Simulation summary

According to DFT-r2SCAN, rhombohedral Rh2Pd3 [R-3m] (pH: 0) has a potential for electrochemical adsorption of OH at the r²SCAN level of 0.64 V and a r²SCAN electrosorption valence of adsorbed OH of -1.1.

According to DFT-r2SCAN, orthorhombic ordered Sc0.5Al0.5N [Pmc2_1] has a cell volume per atom of 12.1 Å3/atom.